Computed values

Task: estimate the RPBE result for the HfPd₂Rh (111) surface in P4/mmm.
Answer: C adsorption energy (RPBE) 2.10 eV